Computed values

Within r²SCAN, the (110) surface of YB6 [Pm-3m] (8.6 Å film) is found to have an average nearest-neighbor distance of 1.841 Å, a vertical distance between the film's topmost and bottommost nuclei of 7.506 Å and a closest atom–atom distance of 1.629 Å.
The (10-10) surface plane of MgCd2Zn3S6 [P31m] (17.6 Å thick layer) was studied in HSE, where its average nearest-neighbor distance equals 2.369 Å, its vertical distance between the film's topmost and bottommost nuclei equals 16.32 Å and its closest atom–atom distance equals 2.257 Å.
Within r²SCAN, the (110) surface plane of Y2NiIn [P4/mmm] (7.2 Å thick layer) is found to have an average nearest-neighbor distance of 2.948 Å, a vertical distance between the film's topmost and bottommost nuclei of 4.917 Å and a closest atom–atom distance of 2.658 Å.
The (010) surface plane of Sr2Bi2O2S3 [C2/m] (7.9 Å thick layer) was studied in HSE, where its average nearest-neighbor distance equals 2.296 Å, its vertical distance between the film's topmost and bottommost nuclei equals 6.587 Å and its closest atom–atom distance equals 2.030 Å.
A (100) film of Hf2IrCo2 (about 10 Å thick (on the ordered crystal's own axes), with Ru for the outermost Co) was studied in GGA-PBEsol, where its average nearest-neighbor distance equals 2.486 Å, its height difference Δz between the highest and lowest atoms equals 8.677 Å and its shortest interatomic distance between a substituted site and the remainder of the film equals 2.453 Å.
The (100) surface of matlockite-type BaFI [P4/nmm] (11.5 Å film) was studied in GGA-PBEsol, where its average nearest-neighbor distance equals 2.886 Å, its vertical distance between the film's topmost and bottommost nuclei equals 9.656 Å and its closest atom–atom distance equals 2.532 Å.
The (100) surface plane of Rb2AsOF5 [I4mm] (5.9 Å thick layer) was studied in HSE, where its average nearest-neighbor distance equals 2.003 Å, its vertical distance between the film's topmost and bottommost nuclei equals 5.108 Å and its closest atom–atom distance equals 1.654 Å.
Within GGA-PBEsol, the (001) surface plane of Cu4MnTe4 [I-42m] (17.7 Å thick layer) is found to have an average nearest-neighbor distance of 2.509 Å, a vertical distance between the film's topmost and bottommost nuclei of 16.82 Å and a closest atom–atom distance of 2.433 Å.
Within r²SCAN, the (11-20) surface of Ba2SrZn2Ga2 [R-3m] (9.0 Å film) is found to have an average nearest-neighbor distance of 2.852 Å, a vertical distance between the film's topmost and bottommost nuclei of 7.294 Å and a closest atom–atom distance of 2.469 Å.
Within GGA-PBEsol, the (110) surface of Fe5AlSi4 [P4/mmm] (7.8 Å film) is found to have an average nearest-neighbor distance of 2.332 Å, a vertical distance between the film's topmost and bottommost nuclei of 6.053 Å and a closest atom–atom distance of 2.295 Å.
Within r²SCAN, the (110) surface plane of Y8FeGa2 [C2/m] (14.3 Å thick layer) is found to have an average nearest-neighbor distance of 2.851 Å, a vertical distance between the film's topmost and bottommost nuclei of 13.91 Å and a closest atom–atom distance of 2.600 Å.
The (100) surface plane of MgZrAg [P4/nmm] (11.5 Å thick layer) was studied in r²SCAN, where its average nearest-neighbor distance equals 2.880 Å, its vertical distance between the film's topmost and bottommost nuclei equals 10.12 Å and its closest atom–atom distance equals 2.778 Å.
Within r²SCAN, the (10-10) surface plane of La3NiIn3Ge2 [P-62m] (6.5 Å thick layer) is found to have an average nearest-neighbor distance of 2.875 Å, a vertical distance between the film's topmost and bottommost nuclei of 5.083 Å and a closest atom–atom distance of 2.780 Å.
A (11-20) film of LaZrPd2Sb2 (about 9 Å thick (on the ordered crystal's own axes), with Gd for the outermost La) was studied in GGA-PBEsol, where its average nearest-neighbor distance equals 2.742 Å, its height difference Δz between the highest and lowest atoms equals 7.338 Å and its shortest interatomic distance between a substituted site and the remainder of the film equals 3.045 Å.
Within GGA-PBEsol, a slab model of the (10-10) surface of Sc3Ru2NiSn3 (thickness ≈ 13 Å, indices referred to the ordered cell, Ti substituted for the outermost Sc) is found to have an average nearest-neighbor distance of 2.625 Å, a height difference Δz between the highest and lowest atoms of 10.79 Å and a shortest interatomic distance between a substituted site and the remainder of the film of 2.425 Å.
Within r²SCAN, the (100) surface of BaLaAu4 [I-4m2] (8.4 Å film) is found to have an average nearest-neighbor distance of 2.887 Å, a vertical distance between the film's topmost and bottommost nuclei of 7.130 Å and a closest atom–atom distance of 2.684 Å.
Within r²SCAN, the (100) surface of BaPt2Zn4 [P42/mnm] (7.9 Å film) is found to have an average nearest-neighbor distance of 2.607 Å, a vertical distance between the film's topmost and bottommost nuclei of 7.765 Å and a closest atom–atom distance of 2.460 Å.
Within r²SCAN, the (11-20) surface plane of TiVMo2N4 [P3m1] (4.2 Å thick layer) is found to have an average nearest-neighbor distance of 1.994 Å, a vertical distance between the film's topmost and bottommost nuclei of 2.733 Å and a closest atom–atom distance of 1.905 Å.
Within r²SCAN, the (101) surface plane of MoRu3Al2 [P4/mmm] (8.5 Å thick layer) is found to have an average nearest-neighbor distance of 2.516 Å, a vertical distance between the film's topmost and bottommost nuclei of 7.266 Å and a closest atom–atom distance of 2.432 Å.
Within r²SCAN, the (110) surface plane of FeSi-type PdAl (6.9 Å thick layer) is found to have an average nearest-neighbor distance of 2.511 Å, a vertical distance between the film's topmost and bottommost nuclei of 6.130 Å and a closest atom–atom distance of 2.479 Å.
Within r²SCAN, the (10-10) surface plane of Y3RhAl3Sn2 [P-62m] (18.6 Å thick layer) is found to have an average nearest-neighbor distance of 2.782 Å, a vertical distance between the film's topmost and bottommost nuclei of 17.20 Å and a closest atom–atom distance of 2.615 Å.
Within r²SCAN, the (100) surface plane of SrCuGe [I41md] (8.6 Å thick layer) is found to have an average nearest-neighbor distance of 2.641 Å, a vertical distance between the film's topmost and bottommost nuclei of 6.651 Å and a closest atom–atom distance of 2.317 Å.
The (110) surface plane of vacancy-ordered double perovskite Rb2PdBr6 (10.9 Å thick layer) was studied in HSE, where its average nearest-neighbor distance equals 2.721 Å, its vertical distance between the film's topmost and bottommost nuclei equals 10.86 Å and its closest atom–atom distance equals 2.458 Å.
The (100) surface of Sr2Au2Al [Fdd2] (8.1 Å film) was studied in r²SCAN, where its average nearest-neighbor distance equals 2.805 Å, its vertical distance between the film's topmost and bottommost nuclei equals 7.428 Å and its closest atom–atom distance equals 2.526 Å.
A slab model of the (010) surface of Mg3In2Ga (thickness ≈ 14 Å, indexed as {110} in the underlying tetragonal cell, Al substituted for the outermost Ga) was studied in GGA-PBEsol, where its average nearest-neighbor distance equals 3.019 Å, its height difference Δz between the highest and lowest atoms equals 11.64 Å and its shortest interatomic distance between a substituted site and the remainder of the film equals 2.999 Å.
Within r²SCAN, the (001) surface plane of Hf2Ir [I4/mmm] (15.6 Å thick layer) is found to have an average nearest-neighbor distance of 2.780 Å, a vertical distance between the film's topmost and bottommost nuclei of 13.74 Å and a closest atom–atom distance of 2.676 Å.
Within GGA-PBEsol, the (100) surface plane of FeIr2 [C2/m] (9.3 Å thick layer) (remark: not the ground state) is found to have an average nearest-neighbor distance of 2.521 Å, a vertical distance between the film's topmost and bottommost nuclei of 7.954 Å and a closest atom–atom distance of 2.501 Å.
Within r²SCAN, the (10-10) surface plane of Hf2CuZn6 [P-3m1] (9.2 Å thick layer) is found to have an average nearest-neighbor distance of 2.497 Å, a vertical distance between the film's topmost and bottommost nuclei of 7.905 Å and a closest atom–atom distance of 2.366 Å.
Within r2SCAN+D3(BJ), a free-standing 2D crystal of AlTe [C2/m] (1L) is found to have an average nearest-neighbor distance of 2.604 Å, a height difference Δz between the highest and lowest atoms of 5.654 Å, a unit cell dimension a of 4.094 Å and a b lattice parameter of 23.57 Å.
The (11-20) surface of LaInAl [P-6m2] (11.9 Å film) was studied in GGA-PBEsol, where its average nearest-neighbor distance equals 2.956 Å, its vertical distance between the film's topmost and bottommost nuclei equals 9.924 Å and its closest atom–atom distance equals 2.753 Å.
Within r²SCAN, the (010) surface plane of FePd2Ni6 [C2/m] (5.3 Å thick layer) is found to have an average nearest-neighbor distance of 2.446 Å, a vertical distance between the film's topmost and bottommost nuclei of 3.741 Å and a closest atom–atom distance of 2.387 Å.
Within r²SCAN, the (001) surface plane of ScTi3 [Cmcm] (4.7 Å thick layer) is found to have an average nearest-neighbor distance of 2.630 Å, a vertical distance between the film's topmost and bottommost nuclei of 2.855 Å and a closest atom–atom distance of 2.474 Å.